| Crystal | Space group | Case | Method | Remark | Result |
|---|---|---|---|---|---|
| monoclinic Ir2 Mo4 Rh3 | C2/m, #12 | 193Ir nuclear gamma resonance (NGR) spectrum | r²SCAN | - | quadrupole splitting (Ir) 0.45 mm/s; field gradient Vzz (Ir) 2.72 ×10²¹ V/m²; field gradient's asymmetry (Ir) 0.71 |
| monoclinic Ca3 Hf1 N6 Zr2 | C2/m, #12 | Pr replacing Ca, 2a position with (x, y, z) = (0, 0, 0) | r2SCAN with HSE06 band edges | further charges may be stable; 4f levels left out | transition level above valence band (+1/0) 1.41 eV |
| β′-NbRu(101) deposited on cubic BAs(100) | - | - | r2SCAN+rVV10 | - | shortest distance across 2.08 Å; interface dipole -0.29 eV |
| trigonal Fe1 Ga1 Ir1 O6 | P-31c, #163 | 193Ir nuclear gamma resonance (NGR) spectrum | r²SCAN | - | quadrupole splitting (Ir) 0.94 mm/s; field gradient Vzz (Ir) 6.03 ×10²¹ V/m²; field gradient's asymmetry (Ir) 0.30 |
| monoclinic Bi2 F8 Zn1 | C2/m, #12 | mobile holes (h⁺) | HSE06+SOC | - | Seebeck coefficient at 600 K (doping 1e+18 per cm³) 726 μV/K; Seebeck coefficient at 600 K (doping 1e+19 per cm³) 527 μV/K; Seebeck coefficient at 600 K (doping 1e+20 per cm³) 330 μV/K; Seebeck coefficient at 600 K (doping 1e+21 per cm³) 139 μV/K |
| orthorhombic As3 Co1 Mn3 Ru2 | Amm2, #38 | - | r2SCAN+SOC | - | magnetic anisotropy constant 0.045 MJ/m³; magnetic anisotropy energy 0.012 meV per magnetic atom |
| CuPtF6 | P-1 | neutral Pt vacancy, Pt-rich | r²SCAN | - | unrelaxed formation energy 9.66 eV |
| PtGeSe3 | C2/m | - | HSE06+SOC | - | undoped carriers of each sign (600 K) 8.2e+13 per cm³ |